DFT results

tetragonal ordered PdIn<sub>0.5</sub>Ga<sub>0.5</sub> (P4/mmm) by MACE-MPA-0 (machine-learned potential) → shear modulus (VRH average) 23.60 GPa, isotropic Young's modulus in the Voigt–Reuss–Hill (VRH) scheme 65.98 GPa, elastic constant C<sub>11</sub> 128.7 GPa, elastic constant C<sub>12</sub> 104.0 GPa, elastic constant C<sub>13</sub> 96.21 GPa, elastic constant C<sub>33</sub> 123.0 GPa
tetragonal Cd<sub>2</sub>GeTe<sub>4</sub> (I-4) by PET-MAD-S 1.6 (machine-learned potential) → shear modulus (VRH average) 14.70 GPa, isotropic Young's modulus in the Voigt–Reuss–Hill (VRH) scheme 37.56 GPa, elastic constant C<sub>11</sub> 43.63 GPa, elastic constant C<sub>12</sub> 26.62 GPa, elastic constant C<sub>13</sub> 20.20 GPa, elastic constant C<sub>33</sub> 35.67 GPa